First-principles data

- HfSiO4 [I41/amd], F on O's site next to a vacancy of O, charge +3, C1 symmetry: PBEsol at r2SCAN's lattice defect bond length d_F-Hf (shortest) 2.081 Å
- monoclinic HfO2 (-111) surface after fluorination (18.3 × 10¹⁴ F atoms/cm²), surface F atom (bonded to Hf, and to B of the adsorbate; 0.5 Å below the adsorbate-free surface's top heavy atom) beside intact adsorbed BF3, coverage 0.76 per nm²: r2SCAN+rVV10 (remark: the surface is metastable, as it has a lower form; a bond of the surface opens) bonded F–Hf distance 2.07 Å, F–B bond length to the adsorbate 1.57 Å
- TiN(111), with a full layer of NH in the places of the next N, F atom (bonded to Hf; accepting an H bond from N; one of 4 alike) of intact adsorbed HfF4, coverage 1.08 per nm²: r2SCAN+rVV10 (remark: an idealized termination) bonded F–Hf distance 1.98 Å, H-to-acceptor distance in the hydrogen bond received from nitrogen 1.86 Å, height along the surface normal, measured from the adsorbate-free slab's topmost heavy atom 2.5 Å
- surface-hydroxylated m-ZrO2(-111) (4.5 OH_br/nm²), F atom (bonded to Hf; one of 2 alike) of intact adsorbed HfF4, coverage 0.75 per nm²: r2SCAN+rVV10 (remark: a bond of the surface opens) bonded F–Hf distance 1.92 Å, height along the surface normal, measured from the adsorbate-free slab's topmost heavy atom 2.9 Å